MoO₂F₂* → MoOF₂* + O* on Mo(110) precovered with 3.6 C₂H₅/nm², 1.12 nm² surface supercell by RPBE//rev-vdW-DF2 (remark: the layer rearranges into a higher form than its reference, and a lower one may exist; the clean surface was searched harder than the layer) -> change in transition-state energy from the clean surface, with both energies relative to the gas 0.48 eV
the reaction HCOOH* → HCOO* + H* on Rh(211) precovered with 1.7 acac per nm², 1.78 nm² cell, acac: acetylacetonate by RPBE//rev-vdW-DF2 (remark: the clean surface's cell may differ in width) -> change in transition-state energy from the clean surface, with both energies relative to the gas -0.08 eV
reaction MoI₄* → MoI₃* + I* on Si-terminated Mo₃Si(110) precovered with 7.4 CH₃ per nm², 1.35 nm² surface supercell by rev-vdW-DF2 (remark: this method missed its lab check on clean surfaces' barriers; the layer has a lower arrangement that the search missed; the layer rearranges into a higher form than its reference, and a lower one may exist; only an estimate, as no saddle converged; it binds differently on the clean surface) -> change in transition-state energy from the clean surface, with both energies relative to the gas 3.87 eV
the reaction CH3CH2I* → CH2CH2I* + H* on Ru(0001) precovered with 1.9 chd per nm², 1.59 nm² cell, chd: 1,3-cyclohexadiene by RPBE//rev-vdW-DF2 (remark: only an estimate, as no saddle converged; a reactant or product has no intact minimum; the clean surface's cell may differ in width; the clean surface's value is doubtful; further bonds break past the saddle) -> change in transition-state energy from the clean surface, with both energies relative to the gas 1.56 eV
reaction Ti(N(CH3)2)3(Cp)* → Ti(CH3NCH2)(N(CH3)2)2(Cp)* + H* on Si-terminated C54-TiSi2(111) precovered with 3.3 N(CH3)2 per nm², 1.82 nm² surface supercell by rev-vdW-DF2 (remark: this method missed its lab check on clean surfaces' barriers; the surface itself rearranges; it binds differently on the clean surface) -> change in transition-state energy from the clean surface, with both energies relative to the gas 0.87 eV
the reaction AlH3(N(CH3)3)* → AlH3* + N(CH3)3* on Ir(111) precovered with 1.9 hfac per nm², 1.61 nm² cell, hfac: hexafluoroacetylacetonate by r²SCAN+rVV10//rev-vdW-DF2 (remark: the same calculation in rev-vdW-DF2 missed its lab check on clean surfaces' barriers; the barrier may be too high, as the path starts above the reactants' lowest state; only an estimate, as no saddle converged; the clean surface's value is doubtful; the clean surface's cell may differ in width; further bonds break past the saddle) -> change in transition-state energy from the clean surface, with both energies relative to the gas 0.09 eV
the reaction AlH(CH3)2* → AlH(CH3)* + CH3* on Al-terminated θ-CuAl2(001) precovered with 2.2 hfac per nm², 1.83 nm² cell, hfac: hexafluoroacetylacetonate by RPBE//rev-vdW-DF2 (remark: counts from the reactant's rearranged layer; the search may have missed a lower arrangement of the layer; the clean surface's cell may differ in width) -> change in transition-state energy from the clean surface, with both energies relative to the gas 0.76 eV